DFT results

HSE06 run on CuAl5 (P4/mmm) (remark: doubtful: it includes the strain energy of another functional's geometry) finished: enthalpy of formation = -0.05 eV/atom
HSE06 run on RhPt8Al2(001) surface (C2/m), 17.7 Å film finished: workfunction = 4.86 eV
r2SCAN run on Pt2Au (P-3m1), (0001) surface, 7.0 Å film finished: avg. NN distance r_NN = 2.803 Å, slab thickness d between the centres of the outermost atoms = 4.779 Å, closest atom–atom distance = 2.803 Å
HSE06 run on CuPN2 (I-42d), Cl substituting for N, 1 in 16 finished: substitution energy E_sub = 5.08 eV
vdW-DF-C09 run on D022 TaAl3 (I4/mmm) finished: mean density of states in a window of roughly ±0.4 eV centred on E_F = 0.188 states/eV per atom
rMS-RPBEl run on D022 NbAl3 (I4/mmm), Cd_Al defect (site 2 of 2), 1 in 27 finished: mean density of states in a window of roughly ±0.4 eV centred on E_F = 0.219 states/eV per atom
r2SCAN run on TaNbP2(010) surface (Pc), 9.4 Å film (remark: doubtful: the gap is so narrow that the bands may be crossed or inverted) finished: theoretical direct band gap = 0.224 eV
HSEsol+SOC run on NbPt3Al2(101) surface (P4/mmm), 10.9 Å film finished: theoretical band gap E_g = 0.00 eV